Calculated properties

Crystal & Space group & System & Theory & Remark & Result & lab value \\
\hline
L12 FePt$_{3}$ & - & - & r2SCAN & not the ground state & N(E) within ~0.4 eV of E$_{F}$ 0.784 states/eV per atom; near-E$_{F}$ spin polarization -32.06 %; max. atomic spin moment m$_{s}$ 3.574 μ_B; μ$_{orb}$ of the most magnetic element 0.083 μ_B & ordered moment 3.3 μB (Cu3Au type, for Fe, atomically ordered, neutron diffraction) \\
YSiGe & P6/mmm & superlattice with 2/2 periodicity & HSE12s & - & N(E) within ~0.4 eV of E$_{F}$ 0.452 states/eV per atom & - \\